Simulation summary

Calculations on α-PbO2-type MgF$_{2}$ with WC (remark: doubtful: it includes the strain energy of another functional's geometry) yield an energy relative to the rutile phase of 7.21 meV atom⁻¹.